First-principles data

Crystal & Symmetry & Case & Functional & Remark & Result \\
\hline
silicon and titanium co-doped tetragonal-phase ZrO$_2$ (P42/nmc), at 6.25% and 6.25% of cation sites, respectively & - & 0 GPa, Zr$_{28}$Si$_2$Ti$_2$O$_{64}$ quasirandom supercell, single configuration & DFT-LDA & the same calculation in r2SCAN+rVV10 missed its lab check; the cell is held, and may deform if free & ε$_r$^S (static, mean) 37.6; smallest eigenvalue of the static ε$_r$ tensor at zero strain change 21.8; middle eigenvalue of the static dielectric tensor at fixed strain 41.7; highest principal static k value at fixed strain 49.4 \\
transition state of the gas-phase reaction HfCpCl3 + Si(OCH3)(OSiH3)3 → Hf(OSi(OSiH3)3)CpCl2 + CH3Cl & - & singlet path; second reactant: a molecular model of a methoxy group; surface modeled: silica & ωB97X-D3(BJ) & - & d(Hf–Cl) of the breaking bond 2.53 angstrom; bond order (Mayer) of the Hf–Cl bond undergoing cleavage 0.62; d(C–O) of the breaking bond 2.16 angstrom; bond order (Mayer) of the C–O bond undergoing cleavage 0.26; length of the developing hafnium–oxygen bond 2.10 angstrom; Hf–O Mayer bond order (forming bond) 0.56 \\
diamond-cubic Ge & Fd-3m, no. 227 & carbon interstitial (C$_{\mathrm{i}}$), at the measured lattice, charge 0, Cs symmetry, local vibrational mode: the highest of 3, mainly a stretch of Ge-C & r2SCAN meta-GGA & the ground state's spin is unsure & fractional contribution of the defect's carbon atom to the kinetic energy of the mode 0.89; mode KE fraction on one Ge (1.84 Å from defect C) 0.11; angle of the mode eigenvector to a ⟨100⟩ axis at the defect's carbon atom 4 degrees \\
diamond cubic Si & - & boron–vacancy pair (V$_{\mathrm{Si}}$–B$_{\mathrm{Si}}$), most stable geometry for each charge state & HSE06 hybrid DFT & it may have changed its form; a charge isn't stable at this strain & ε(+1/0) − E$_{VBM}$ at -2% (001) biaxial strain, lowest-energy orientation -0.021 eV \\
Si adatom on Ru(0001) & - & 1.7 Si/nm², most stable site & BEEF-vdW on rescaled rev-vdW-DF2 geometries & the same calculation in rev-vdW-DF2 missed its lab check on pure metals & adsorption energy (Si taken from solid Si, negative if exothermic) -0.86 eV \\
CuAl2 & I4/mcm & N trapped at a vacancy of Al, N next to 4 Al & r2SCAN meta-GGA & not checked against measurements & E$_b$ of interstitial N to the vacancy (no ZPE, E$_b$ > 0 for attraction) 0.25 eV; binding energy E$_b$ between the vacancy and the N interstitial (zero-point vibrations included, positive if binding is favourable) 0.25 eV \\
a-InGaZnO$_4$ (low density, 5.53 g/cc) & - & Zn atom (bonded to 5 O; 3.37 Å from the defect) at interstitial H (charge -1; as H on metal; nearest metals In at 1.8 Å, In at 2.0 Å, In at 3.3 Å, Zn at 3.4 Å and Ga at 3.4 Å) & LAK on r²SCAN geometries & such values missed their lab check; a learned potential made the glass; usually not the lowest form at this charge & ⁶⁷Zn quadrupole coupling C_Q (eQV_zz/h) -11.0 MHz \\
2H-MoSe$_2$ & - & hydrogen incorporated on the selenium sublattice (H$_{\mathrm{Se}}$), Δμ$_i$ = 0 for all elements, relative to the elemental phases & r²SCAN+rVV10 with HSE06 band edges & not checked against measurements & defect formation energy E^f for a mid-gap Fermi level 2.55 eV; preferred defect charge q with the electron chemical potential at mid-gap 0.00 e \\
gas-phase dissociative ionization e⁻ + dmbd → CH3C(CH2)CCH2 + CH3⁺ + 2 e⁻ & - & parent molecule: 2,3-dimethyl-1,3-butadiene & CCSD(T)//ωB97X-D3(BJ) & - & thermochemical threshold at 0 K 13.73 eV \\
one additional H atom incorporated in an amorphous TaN matrix & - & one cell, most stable site, distances to neighboring Ta atoms 1.88, 2.06 and 2.22 Å, without ZPE correction & RPBE on rescaled r²SCAN geometries & not checked against measurements; a learned potential made the glass & E$_{sol}$ (most stable site, per atom, vs. H$_2$ gas) -0.32 eV \\
Si(001)-(2×1) with no spectator adsorbates around the reaction site & - & reaction SiH2* → SiH* + H* (decomposition of an adsorbed fragment; the group's H moves to a surface Si atom that is bonded to its site) bridging neighbouring atoms of two dimers in one row (Ge and Ge), in-plane supercell area 2.36 nm² & r²SCAN+rVV10 & this method missed its lab check on barriers; a state with two lone dangling bonds may have a lower, spin-polarized form & activation energy 1.02 eV; energy barrier of the reverse step 0.92 eV \\
clean MgO(100) surface & - & recoil ejection of Mg from the surface, Mg atom 0.04 Å below the topmost atom, with 5 Mg-O bonds to the surface, recoil along the outward surface normal, 1.41 nm² cell, 0 K & r²SCAN+rVV10 on r²SCAN geometries & not checked against measurements & neutral Mg removal energy at frozen geometry 11.31 eV \\